When a selenium-site vacancy in MgZnSe2 [Pmn21, No. 31] (2a site at x = 0, y = 0.38, z = 0.26, growth conditions giving the lowest defect formation energy) is calculated with r2SCAN+rVV10 with HSE06 band edges (remark: further charges may be stable), the E_form at the VBM (q = +2) is -0.67 eV, the E_form at the VBM (q = +1) is 1.18 eV, the E_form at the VBM (q = 0) is 2.44 eV, the E_form at the VBM (q = -1) is 5.20 eV and the E_form at the VBM (q = -2) is 7.95 eV.
When the (100) face of ScRhZn4 [F-43m, No. 216] (top layer 2 Zn, then Sc and, on the other side, top layer Rh, then 2 Zn) is calculated with r2SCAN, the average surface energy is 1.84 J/m^2 and the mean surface stress (fxx + fyy)/2 (tension positive) is 1.9 N/m.
We ran r2SCAN+rVV10 with HSE06 band edges on phosphorus replacing selenium in CsAsSe2 [Pbca, No. 61] (Wyckoff 8c, x = 0.02, y = 0.63, z = 0.72) (remark: further charges may be stable) and found that its no. of unpaired e⁻ (charge 0) is 1 and its no. of unpaired e⁻ (charge -1) is 0.00.
We ran r2SCAN on the (100) surface of Ir3Ge7 [Im-3m] (ending in half a plane of Ge over IrGe4) and found that its outward displacement of the outermost Ge atoms relative to the slab centre is 0.24 Å.
When lead replacing bismuth in Ca2BiO2(AsO4) [Cmc21, No. 36] is calculated with r2SCAN with HSE06 band edges, the ε(0/1-) − Ev is 1.70 eV and the Ec − ε(0/1-) is 2.83 eV.
When thallium replacing lead in PbAs2O6 [P-31m, No. 162] (in the growth limit that most favours this defect) is calculated with r2SCAN with HSE06 band edges, the energy of defect formation with the Fermi level at the gap centre is 0.19 eV.
We ran r2SCAN+rVV10 on Ca2PdSi [R3m, No. 160] and found that its V/N is 28 A^3/atom.
When the (001) surface of SrGe(PO4)2 [C2/m] (ending in half a plane of Sr over O) is calculated with r2SCAN, the E − E_VBM of occupied surface states is 0.22 eV and the scalar surface stress ½ Tr f (positive if tensile) is -0.8 N/m.